| formula | theory | remark | vacuum work function of the electrode cleaved from the insulator [eV] |
|---|---|---|---|
| largely disordered HfLa on amorphous ZrO2 with 4.5 O/nm² between them | r2SCAN meta-GGA | a learned potential made the glass | 2.953 |
| largely disordered CdTi/a-HfO₂, interfacial oxygen 7 nm⁻² | r2SCAN meta-GGA | a learned potential made the glass | 4.234 |